the saddle point for the gas-phase Co(CH2CHCH2)(CO)3 + SiH2I2 → CoI(CO)3 + SiH2ICH2CHCH2 ligand-exchange reaction (along the triplet reaction coordinate) was studied in ωB97X-D3(BJ), where its Co-C distance (breaking bond) equals 2.15 Å, its Co-C Mayer bond order (breaking bond) equals 0.73, its Si-I distance (breaking bond) equals 2.45 Å, its Si-I Mayer bond order (breaking bond) equals 1.03, its Co-I distance (forming bond) equals 3.01 Å and its Co-I Mayer bond order (forming bond) equals 0.26.
gaseous Co(CO)(NO)(NMe3)⁻ (doublet, anion of: carbonyl(nitrosyl)(trimethylamine)cobalt) was studied in ωB97X-D3(BJ), where its Co-C distance (center to ligand) equals 1.737 Å, its shortest Co-N distance (center to ligand) equals 1.814 Å, its longest Co-N distance (center to ligand) equals 2.216 Å, its smallest C-Co-N angle equals 105 degrees, its largest C-Co-N angle equals 159 degrees and its N-Co-N angle equals 96 degrees.
Within ωB97X-D3(BJ), the reactant complex of the gas-phase reaction CoCp(CO)2 + Si(OCH3)(OSiH3)3 → Co(CH3O)(CO)2 + Si(OSiH3)3(cyclo[CHCHCHCHCH]) (singlet; second reactant: a molecular model of a methoxy group; surface modeled: silica) is found to have a Co-C distance (bond that the reaction breaks) of 2.06 Å, a Co-C Mayer bond order (bond that the reaction breaks) of 2.11, a Si-O distance (bond that the reaction breaks) of 1.62 Å, a Si-O Mayer bond order (bond that the reaction breaks) of 1.24, a Co-O distance (bond that the reaction forms) of 3.72 Å and a Co-O Mayer bond order (bond that the reaction forms) of 0.00.